Crystal; System; Functional; Remark; Result
bare TiN (100) substrate; "surface Ti atom (bonded to 5 N, and to N of the adsorbate; level with the adsorbate-free surface's top heavy atom; one of 4 alike) beside the adsorbed product of the step Sn(NMe2)4 → Sn(NMe2)3* + NMe2*, 0.86 nm⁻² coverage"; RPBE ΔSCF on r²SCAN+rVV10 geometries; "its lab check passed, but had no case like this; its calibration, in a metal, may not carry over; the product may have lower forms"; BE(Ti 2p3/2) relative to the Fermi edge with single-line experimental calibration 455.02 eV
pristine (001) facet of C54-type TiSi2; "surface Ti atom (bonded to H and 8 Si, and to Si of the adsorbate; level with the adsorbate-free surface's top heavy atom; one of 2 alike) beside intact adsorbed SiH3, 0.64 nm⁻² coverage"; r²SCAN ΔSCF on r²SCAN+rVV10 geometries; "its lab check passed, but had no case like this; the thin slab distorts; the surface is metastable, as it has a lower form; its calibration, in a metal, may not carry over"; BE(Ti 2p3/2) relative to the Fermi edge with single-line experimental calibration 453.91 eV
hydroxylated monoclinic HfO2(-111) surface (2.3 terminal OH/nm², 2.3 bridging OH/nm²); "Ti atom (in C6H15O3Ti; bonded to 3 O, and to 2 O of the surface) of the adsorbed product of the step O-Ti(OiPr)3* + H2O → O-Ti(OH)(OiPr)2* + iPrOH (earlier: Ti(OiPr)4 binds at O-H and loses OiPr as iPrOH), 0.76 nm⁻² coverage"; HSE06 ΔSCF on r²SCAN+rVV10 geometries; "its lab check passed, but had no case like this; its calibration, in a metal, may not carry over; the product may have lower forms; less sure for a transition metal in a compound"; Ti 2p3/2 core ionization energy (relative to the vacuum level of the surface with no adsorbate, calibrated using one experimental peak) 462.69 eV
bare Rh(111); Ti atom (bonded to 4 I, and to 4 Rh of the surface) of intact adsorbed TiI4, coverage 1.01 per nm²; PBEsol ΔSCF on r²SCAN+rVV10 geometries; "its lab check passed, but had no case like this; partly dissociated, with a bond stretched by over 18%; its calibration, in a metal, may not carry over; at best metastable, as a reacted form is lower; less sure for a transition metal in a compound"; BE(Ti 2p3/2) relative to the Fermi edge with single-line experimental calibration 454.42 eV
OH-terminated anatase TiO2(001) (4.7 terminal OH nm⁻²); "surface Ti atom (bonded to 6 O; 1.5 Å below the adsorbate-free surface's top heavy atom; Ti-O 1.81 to 2.16 Å) beside intact adsorbed ZrCl4, 0.78 nm⁻² coverage"; r²SCAN ΔSCF on r²SCAN+rVV10 geometries; "its lab check passed, but had no case like this; the real surface's full reconstruction is left out; its calibration, in a metal, may not carry over; less sure, as electrons probably drifted into a level that the hole pulls down; less sure for a transition metal in a compound"; Ti 2p3/2 core ionization energy (relative to the vacuum level of the surface with no adsorbate, calibrated using one experimental peak) 463.22 eV